{"formula": "gaseous MoOClBr⁻", "case": "anion of: bromochlorooxomolybdenum", "xc": "ωB97M-V//ωB97X-D3(BJ)", "ground-state spin multiplicity": 2}
{"formula": "CH3CHCH2(ads) → CH3CHCH(ads) + H(ads) on TiN(100) with mixed N/Ti termination", "xc": "RPBE//rev-vdW-DF2", "energy of the transition state relative to the gas-phase reactant [eV]": 1.55}
{"formula": "ion-pair production in the gas phase (e + Si(SiH3)F → SiF⁺ + SiH3⁻ + e)", "xc": "PBE0-D3(BJ)//ωB97X-D3(BJ)", "remark": "not checked against measurements", "thermochemical threshold energy at 0 K [eV]": 8.55}
{"formula": "non-symmetric 67° GB on (-1 3 -1)_1/(-2 0 1)_2 in TiSi2 (Strukturbericht C54)", "case": "cell setting with a < b < c", "xc": "LAK + Landauer transport", "remark": "the same calculation in r2SCAN missed its lab check on pure metals' clean boundaries; a form of nearly equal energy has another resistance", "specific resistance [fΩ m²]": 2.00, "mean electron reflection probability (incident from the (-1 3 -1) grain) [%]": 54.9, "mean electron reflection probability (incident from the (-2 0 1) grain) [%]": 57.9, "Landauer conductance per area [×10¹⁵ S/m²]": 0.2824}
{"formula": "Ti2CN", "sg": "I41/amd", "case": "Ti migration by the vacancy mechanism, an ordered alloy, self-diffusion", "xc": "HSE06 on r2SCAN geometries", "remark": "not checked against measurements; a hybrid on so coarse a k-mesh is unreliable in a metal; activation energies built on it missed their lab check", "migration barrier (in all three dimensions) [eV]": 4.58}
{"formula": "isolated Ag atom on free-standing monolayer 1H-MoS2 stretched biaxially by 6%, with two closest-spaced S vacancies on opposite faces", "xc": "r2SCAN+rVV10", "remark": "this method missed its lab check", "binding energy (at its deepest site, against the free atom, positive if bound) [eV]": 3.36, "energy relative to the free atom (at the transition state for passing through) [eV]": -2.54, "energy relative to bulk Ag (at its deepest site) [eV]": -0.20, "energy relative to bulk Ag (at the transition state for passing through) [eV]": 0.62, "energy relative to an adatom on the pristine sheet (at its deepest site) [eV]": -1.93, "energy relative to an adatom on the pristine sheet (at the transition state for passing through) [eV]": -1.11}
{"formula": "aminated monoclinic HfO2(001), with 3.8 bridging NH2 and 3.8 bridging OH per nm²", "case": "band of the bend of OH bonded to two Hf (the higher in wavenumber of 2 such; 4 modes per cell), cell covering 1.1 square nanometres", "xc": "PBEsol", "remark": "such values missed their lab check in r2SCAN+rVV10", "harmonic wavenumber (intensity-weighted mean) [cm-1]": 1208}
{"formula": "gaseous CuI2", "case": "name: copper diiodide", "xc": "ωB97M-V//ωB97X-D3(BJ)", "remark": "a ground state's spin is unsure", "change in the cation's energy on relaxing from the neutral's geometry [eV]": -0.03}